S$_5$Te$_3$V$_3$Zr (space group P3m1) by r2SCAN+D3(BJ) => heat of formation -0.97 eV/atom
La2Cu2GeSn (space group P-6m2) by hybrid DFT (HSE06) (remark: doubtful: it includes the strain energy of another functional's geometry) => heat of formation -0.73 eV/atom
Ba2BiTaO6 (space group R-3) by MACE-MPA-0 (machine-learned potential) => heat of formation -2.70 eV/atom
strontium magnesium gold silicide (SrMgAu$_2$Si$_2$) (space group P$\bar{3}$m1) by PET-OMat-S (machine-learned potential) => heat of formation -0.49 eV/atom
magnesium mercury zinc telluride (MgHg$_5$ZnTe$_7$) (space group R3m) by DFT (r2SCAN) => heat of formation -0.36 eV/atom
intermetallic PtAu$_2$Zn (space group I$\bar{4}$m2) by DFT (PBEsol) => heat of formation -0.19 eV/atom
intermetallic CoMg (space group Pm$\bar{3}$m) by hybrid DFT (HSE06) (remark: doubtful) => heat of formation 0.01 eV/atom
NiInCu2 (space group I-4m2) by vdW-DF (remark: doubtful: it relaxed to a cell whose proportions differ from the given one's by over 8%) => heat of formation 0.05 eV/atom
C$_2$Hf$_3$N$_2$Ta (space group Cmmm) by hybrid DFT (HSE06) (remark: doubtful: it includes the strain energy of another functional's geometry) => heat of formation -1.31 eV/atom
AsCa$_4$P$_2$Rb (space group P4/mmm) by DFT (PBEsol) => heat of formation -0.87 eV/atom
half-Heusler LiCdP (space group F-43m) by DFT-LDA => heat of formation -0.49 eV/atom
intermetallic CoSn (space group P2$_1$/m) by RPA@r2SCAN => heat of formation 0.06 eV/atom; vs measured: CoSn (P6/mmm): formation enthalpy -7 kcal/mol, or -0.152 eV/atom (298 K)
hafnium zirconium niobium nitride (HfZr$_3$Nb$_4$N$_4$) (space group I4mm) by DFT (PBEsol) => heat of formation -1.24 eV/atom
La3LuAg4O4 (space group I4mm) by r2SCAN+D3(BJ) => heat of formation -2.12 eV/atom
indium aluminum arsenide (InAl$_3$As$_4$) (space group P3m1) by DFT (PBEsol) => heat of formation -0.35 eV/atom
ordered TiS<sub>0.5</sub>Se<sub>0.5</sub>Te (space group P3m1) by HSE06+D3(BJ) => heat of formation -1.12 eV/atom